monoclinic HfTa$_{4}$VC$_{4}$ (space group #10), sulfur-for-carbon substitution ($\mathrm{S_{C}}$) (next to 2 Hf, 3 Ta and 1 V), 1 out of 16; AM05 (remark: doubtful: it includes the strain energy of another functional's geometry); substitution energy E$_{sub}$ 1.22 eV